Computed values

The (110) surface of HfO2 (space group Pca21) (ending in 2 O over O) was studied in r2SCAN, where its outward displacement of the outermost O atoms relative to the slab centre equals -0.03 Å.